First-principles data

Q: What does r2SCAN meta-GGA give for NaSr4SnSe4 (I-4, tetragonal)?
A: The cell volume per atom is 31 Å3/atom.

Task: estimate the r2SCAN meta-GGA result for Ti3BN (Pnma, orthorhombic).
Answer: cell volume per atom 12 Å3/atom

Task: estimate the r2SCAN meta-GGA result for NbPd17Au7Zn11Al12 (P3m1, trigonal).
Answer: cell volume per atom 15 Å3/atom

Q: What does r2SCAN meta-GGA give for Ir31Cu (Pm-3m, cubic) (non-spin-polarized)?
A: The cell volume per atom is 14 Å3/atom.

Q: What does r2SCAN meta-GGA give for RbKCuVSe4 (F222)?
A: The cell volume per atom is 29 Å3/atom.

Task: estimate the r2SCAN meta-GGA result for VNiPt2 (I4/mmm, tetragonal).
Answer: cell volume per atom 14 Å3/atom

Q: What does r2SCAN meta-GGA give for MgScZrTi2N5 (R3m, rhombohedral)?
A: The cell volume per atom is 11 Å3/atom.

Q: What does r2SCAN meta-GGA give for Pb2Zr11N10 (C2/m, monoclinic)?
A: The cell volume per atom is 14 Å3/atom.

Q: What does r²SCANh give for Ag2CdGeS4 (Pna21, orthorhombic)?
A: The cell volume per atom is 23 Å3/atom.

Q: What does r2SCAN meta-GGA give for Ni2IrPd7 (P4/mmm, tetragonal)?
A: The cell volume per atom is 14 Å3/atom.

Task: estimate the r2SCAN meta-GGA result for MgAl2SiC3 (P63mc, hexagonal).
Answer: cell volume per atom 11 Å3/atom

Q: What does r2SCAN meta-GGA give for ScHf4N4 (I4/m, tetragonal)?
A: The cell volume per atom is 13 Å3/atom.

Q: What does r2SCAN meta-GGA give for Sc6Hf3C6Sb2 (P-31m, trigonal)?
A: The cell volume per atom is 17 Å3/atom.

Task: estimate the r2SCAN meta-GGA result for CdTi5Nb6O26 (P2/m, monoclinic).
Answer: cell volume per atom 13 Å3/atom

Task: estimate the DFT-LDA result for Pd5Se4 (I4/m).
Answer: cell volume per atom 17 Å3/atom

Q: What does HSE06 hybrid DFT give for BaZn3(NH2)3ClF4 (P1)?
A: The cell volume per atom is 13 Å3/atom.